DFT results

Calculations on rhombohedral Ag3TeI (space group R3) with r2SCAN+rVV10 yield an E_f of -0.13 eV/atom.
Calculations on tetragonal LaPdGe (space group I41md) with r2SCAN yield an E_f of -1.01 eV/atom.